With DD-PBE0 on HSE06 geometries, we obtain for a vacancy–In defect pair (VN–InGa) in wurtzite gallium(III) nitride (charge 0, spin 1/2, about Cs symmetry, nucleus: In with 3 N at 2.15 to 2.20 Å, part of the defect, 2.86 Å from the atom with the most spin) an indium-115 quadrupole coupling constant eQV_zz/h of -41.1 MHz and an integrated spin magnetization in the atom's Voronoi volume of 0.077 electrons.
Calculations on Os on Ga's site in InGaZnO4 (P2/m) (Ga and Zn ordered in rows, charge 0, spin 3/2, about Cs symmetry, nucleus: In with 6 O at 2.14 to 2.24 Å, 3.63 Å from the atom with the most spin, mean of 2 alike) with PBEsol on HSE06 geometries yield an indium-115 quadrupole coupling constant eQV_zz/h of 160 MHz and an integrated spin magnetization in the atom's Voronoi volume of 0.003 electrons.
Calculations on a Zn–N defect pair (ZnIn–NO) in bixbyite indium sesquioxide (Ia-3, cubic) (charge -1, spin 1/2, on the In site with 6 O at a mean 2.19 Å, about C1 symmetry, nucleus: In with 1 N at 2.11 Å and 5 O at 2.20 to 2.23 Å, 2.11 Å from the atom with the most spin) with DD-PBE0 on HSE06 geometries yield an indium-115 quadrupole coupling constant eQV_zz/h of -215 MHz and an integrated spin magnetization in the atom's Voronoi volume of -0.007 electrons.